Calculated properties

GaAl2P2As in I-4m2, +4.5% biaxial strain in the (001) plane, other dimensions held | r²SCAN | E(ε) − E(0): 46.52 meV/atom | average in-plane normal stress (+ tensile, − compressive): 7.181 GPa
CdZnSeTe in R3m, +1.6% biaxial strain in the (10-10) plane | GGA-PBEsol | E(ε) − E(0): 3.312 meV/atom | average in-plane normal stress (+ tensile, − compressive): 1.296 GPa
Bi4Sb2S3 in No. 164, biaxially strained by +2.25% in the (0001) plane, cell otherwise fixed | DFT-LDA | E(ε) − E(0): 10.54 meV/atom | average in-plane normal stress (+ tensile, − compressive): 2.825 GPa
Sn3S5Se in P31m, +1.5% biaxial strain in the (0001) plane | r²SCAN+D3(BJ) | E(ε) − E(0): 4.967 meV/atom | average in-plane normal stress (+ tensile, − compressive): 2.194 GPa
K4HClBr2 in No. 10, biaxially strained by +1.5% in the (001) plane | r²SCAN | E(ε) − E(0): 1.084 meV/atom | average in-plane normal stress (+ tensile, − compressive): 0.356 GPa
MgBeCd4Se2Te4 in C2, +1% uniaxial strain along [010] | r²SCAN | E(ε) − E(0): 0.269 meV/atom | axial stress under uniaxial loading (tensile positive): 0.288 GPa
LuCuO2 in No. 166, biaxially strained by +2% in the (10-10) plane | r²SCAN+D3(BJ)-ATM | E(ε) − E(0): 10.24 meV/atom | average in-plane normal stress (+ tensile, − compressive): 5.583 GPa
InGaAsSb in Pmm2, -4.5% uniaxial strain along [100] | r²SCAN | E(ε) − E(0): 15.48 meV/atom | axial stress under uniaxial loading (tensile positive): -3.756 GPa
InGa2AlP4 in No. 115, biaxially strained by +1% in the (001) plane, cell otherwise fixed | r²SCAN | E(ε) − E(0): 2.435 meV/atom | average in-plane normal stress (+ tensile, − compressive): 1.828 GPa
Zr3GeO8 in I-42m, -1% biaxial strain in the (110) plane | GGA-PBEsol | E(ε) − E(0): 2.441 meV/atom | average in-plane normal stress (+ tensile, − compressive): -3.644 GPa
MgCd3S4 in P3m1, -1.5% uniaxial strain along [0001] | PBEsol+D3(BJ) | E(ε) − E(0): 0.873 meV/atom | axial stress under uniaxial loading (tensile positive): -0.767 GPa
TiPd2 in No. 139, under uniaxial strain of +2% in the [100] direction | r²SCAN (remark: doubtful) | E(ε) − E(0): -4.282 meV/atom
Mg5S4Te in No. 119, biaxially strained by -1% in the (001) plane | r²SCAN | E(ε) − E(0): 0.745 meV/atom | average in-plane normal stress (+ tensile, − compressive): -0.492 GPa
K2AgSb in No. 63, uniaxially strained by -2.25% along [100], zero transverse strain | DFT-LDA | E(ε) − E(0): 2.367 meV/atom | axial stress under uniaxial loading (tensile positive): -1.083 GPa
ZrCoBi in F-43m, +2% uniaxial strain along [110], other dimensions held | r²SCAN | E(ε) − E(0): 5.176 meV/atom | axial stress under uniaxial loading (tensile positive): 4.111 GPa
ilmenite-type NaNbO3 in R-3, +1% biaxial strain in the (0001) plane | GGA-PBEsol | E(ε) − E(0): 2.255 meV/atom | average in-plane normal stress (+ tensile, − compressive): 2.792 GPa
CsOsF6 in R-3, +3% uniaxial strain along [1-100] | GAM | E(ε) − E(0): 1.400 meV/atom | axial stress under uniaxial loading (tensile positive): 0.585 GPa
MgZn4Se2Te3 in No. 160, under uniaxial strain of +1% in the [1-100] direction | SevenNet-l3i5 (machine-learned potential) | E(ε) − E(0): 0.449 meV/atom | axial stress under uniaxial loading (tensile positive): 0.516 GPa
HfO2 in Pca21, +3.6% shear strain between [100] and [010] | PET-OMat-S (machine-learned potential) | E(ε) − E(0): 5.576 meV/atom | tangential stress: 4.411 GPa
ZnSe in R3m, +1% biaxial strain in the (0001) plane | GGA-PBEsol | E(ε) − E(0): 1.798 meV/atom | average in-plane normal stress (+ tensile, − compressive): 1.272 GPa
Si7C in No. 38, sheared by +2.25% between the [100] and [001] axes | Tersoff (force field) | E(ε) − E(0): 2.045 meV/atom | tangential stress: 1.715 GPa
LiSb3O4Cl2 in Amm2, +1% biaxial strain in the (100) plane | r²SCAN | E(ε) − E(0): 1.428 meV/atom | average in-plane normal stress (+ tensile, − compressive): 1.344 GPa
TiSiC2 in R3m, +1% biaxial strain in the (0001) plane | r²SCAN | E(ε) − E(0): 3.016 meV/atom | average in-plane normal stress (+ tensile, − compressive): 4.058 GPa
powellite (CaMoO4), biaxially strained by +1% in the (110) plane, cell otherwise fixed | GGA-PBEsol | E(ε) − E(0): 1.424 meV/atom | average in-plane normal stress (+ tensile, − compressive): 1.742 GPa
zinc-blende ZnS in F-43m, -3% biaxial strain in the (111) plane, other dimensions held | Stillinger-Weber (force field) | E(ε) − E(0): 28.47 meV/atom | average in-plane normal stress (+ tensile, − compressive): -9.767 GPa
In3Ga3Sb2P4 in No. 8, biaxially strained by +0.8% in the (001) plane | r²SCAN | E(ε) − E(0): 1.197 meV/atom | average in-plane normal stress (+ tensile, − compressive): 0.927 GPa
Cr2InB2 in No. 65, under uniaxial strain of +4.5% in the [010] direction | SevenNet-l3i5 (machine-learned potential) | E(ε) − E(0): 7.456 meV/atom | axial stress under uniaxial loading (tensile positive): 4.754 GPa
Cd2Hg2ZnSe5 in No. 160, biaxially strained by +2.4% in the (10-10) plane | BEEF-vdW | E(ε) − E(0): 6.012 meV/atom | average in-plane normal stress (+ tensile, − compressive): 1.422 GPa
MnAu2Ga in No. 225, under uniaxial strain of +1.2% in the [110] direction | r²SCAN (remark: doubtful: the k-mesh, or the interpolation on it, may be too coarse) | E(ε) − E(0): 0.532 meV/atom | axial stress under uniaxial loading (tensile positive): 0.574 GPa
LiNbO3-type ZnTiO3 in R3c, +1.5% biaxial strain in the (0001) plane | MACE-MPA-0 (machine-learned potential) | E(ε) − E(0): 5.092 meV/atom | average in-plane normal stress (+ tensile, − compressive): 5.053 GPa
HfCoNiSi3 in R3m, -1% biaxial strain in the (0001) plane | PET-OMAD-S (machine-learned potential) | E(ε) − E(0): 1.869 meV/atom | average in-plane normal stress (+ tensile, − compressive): -2.177 GPa
Al4P3As in No. 115, uniaxially strained by +1.6% along [100], zero transverse strain | OFR2 | E(ε) − E(0): 2.282 meV/atom | axial stress under uniaxial loading (tensile positive): 2.447 GPa